Simulation summary

1. cubic MoTc2Al [Fm-3m, No. 225]: r2SCAN meta-GGA bulk modulus B 256 GPa
2. triclinic Fe2Si4O11 [P-1, No. 2]: r2SCAN+U bulk modulus B 58 GPa
3. SrLu2Hf4S12 [C2/m]: r2SCAN+rVV10 bulk modulus B 40 GPa
4. cubic Ta6Ni8Be15 [Fm-3m, No. 225]: r2SCAN meta-GGA bulk modulus B 200 GPa
5. hexagonal Zr5CN4 [P63/mmc, No. 194]: r2SCAN meta-GGA bulk modulus B 252 GPa
6. tetragonal CaHfN2 [P4/nmm, No. 129]: r2SCAN meta-GGA bulk modulus B 126 GPa
7. NaNbO3 [Fd-3m]: r2SCAN meta-GGA bulk modulus B 113 GPa [measured: NaNbO3 (Pbcm): bulk modulus = 157.5 GPa (298 K)]
8. tetragonal FeSc4V3O16 [P-4m2, No. 115]: r2SCAN+U bulk modulus B 160 GPa
9. rhombohedral NaZnSnPS [R3m, No. 160]: r2SCAN+rVV10 bulk modulus B 46 GPa
10. cubic MgTi3N [Pm-3m, No. 221]: r2SCAN meta-GGA bulk modulus B 149 GPa
11. orthorhombic MgV10Cu7 [Amm2, No. 38]: r2SCAN meta-GGA bulk modulus B 150 GPa
12. rhombohedral Zn3Ge5Re4O6N10 [R3m, No. 160]: r2SCAN meta-GGA bulk modulus B 250 GPa
13. orthorhombic Li2WO4·H2O [Pna21, No. 33]: r2SCAN meta-GGA bulk modulus B 28 GPa
14. trigonal LiTa2N3 [P3112, No. 151]: DFT (PBEsol) bulk modulus B 278 GPa
15. monoclinic GaNbSi22O48 [C2, No. 5]: r2SCAN+rVV10 bulk modulus B 39 GPa
16. cubic HfRe [Pm-3m, No. 221]: r2SCAN meta-GGA bulk modulus B 218 GPa